Compound, Space group, Case, Functional, Remark, "Distance from the Pb atom to its nearest neighbour, N (charge 0) [Å]", Displacement of the Pb atom from the lattice site (charge 0) [Å]
cubic boron nitride (BN), F-43m, lead atom occupying a boron lattice site, DFT (r2SCAN), this charge state isn't settled, 1.98, 0.01